Calculated properties

Crystal & Symmetry & Theory & Remark & ΔE$_f$ [eV atom⁻¹] \\
\hline
SnSi5Ge6 & P3m1 & PET-MAD-S 1.6 (machine-learned potential) & - & 0.04 \\
rhombohedral CaO$_4$Zn$_3$ & R3m & revTPSS & doubtful: it includes the strain energy of another functional's geometry & -1.63 \\
rhombohedral Ca$_2$O$_5$Zn$_3$ & R3m & LDA & doubtful: it includes the strain energy of another functional's geometry & -2.10 \\
monoclinic IrO$_8$Ru$_3$ & C2/m & r²SCAN & - & -1.16 \\